DFT results

Calculations on a sodium dopant on a zirconium site (Na_Zr) in ZrO2 in Pca21 with r2SCAN with HSE06 band edges (remark: the host's gap may be too narrow; the carriers probably lie mostly on the host's atoms) yield an E(0/−) - E_VBM of 1.06 eV, an E_CBM - E(0/−) of 4.44 eV, an E(−/3−) - E_VBM of 1.40 eV and an E_CBM - E(−/3−) of 4.10 eV.

With DD-r2SCAN, we obtain for a platinum dopant on a gallium site (Pt_Ga) in InGaZnO4 in P2/m (cation-ordered cell, M = 0 μB at charge +1, M = 1 μB at charge 0) (remark: a lower electronic state was found; such values missed their lab check) a luminescence band width at 0 K for capture of an electron by the defect with charge +1 of 0.56 eV.

Calculations on a Ga atom (bonded to 4 O at 1.85 to 1.87 Å) (the higher in coupling of 2 such) in gallium zinc oxide (amorphous, 5 Ga per 1 Zn) (quenched, defect-free, sample ID 2) with LAK on r2SCAN geometries (remark: such values missed their lab check; a learned potential made the glass) yield a ⁷¹Ga quadrupolar coupling constant C_Q of 18.9 MHz.

Calculations on decomposition of B2* to 2 B* on Si-terminated TaSi2(10-12) with harmonic transition-state theory on RPBE//rev-vdW-DF2 (remark: the surface itself rearranges; a lower path, on which other bonds change too, may exist) yield a log10(kf/s⁻¹) at 200 °C of 3.0, a log10(kf/s⁻¹) at 300 °C of 4.8, a log10(kf/s⁻¹) at 400 °C of 6.0 and a 300 °C reverse rate constant per site at unit coverages, log10(k/s⁻¹) of 1.5.

Calculations on the gas-phase dissociative ionization e⁻ + GeMe3(NC4H8) → GeMe3⁺ + NC4H8 + 2 e⁻ (ligand: pyrrolidino) with ωB97M-V//ωB97X-D3(BJ) (remark: not checked against measurements) yield a thermodynamic energy threshold E_thr at 0 K of 9.45 eV.

With r2SCAN+rVV10, we obtain for Al(111) slab, initially bare, with O surface coverage of 10.9 atoms per square nanometre (in-plane supercell area: 0.83 nm2) a number of broken back bonds per cell of 0.0.

Calculations on an interstitial nitrogen atom (N_i) in Si (charge -1, atom: Si with 1 N at 1.64 Å and 3 Si at 2.31 to 2.34 Å, 1.6 Å from the defect) with PBEsol ΔSCF on r2SCAN geometries (remark: such values missed their lab check; one k-point can split like atoms by about 0.3 eV; the frozen core may make Si's shifts 10 to 20% too large) yield a ΔBE(Si 2p) vs. defect-free bulk of -0.62 eV.

With DFT (r2SCAN), we obtain for the Ca surface vacancy on CrB-structured CaSi(001) with mixed Ca–Si termination (ideal bulk termination) (remark: not checked against measurements; its lowest form is Si vacancy plus Si on Ca's site; this ideal face wouldn't be stable in equilibrium; uses lower magnetic states in which it wasn't relaxed) a Vineyard attempt frequency along [100] of 0.90 THz and a TS imaginary frequency, magnitude, [100] direction of 1.5 THz.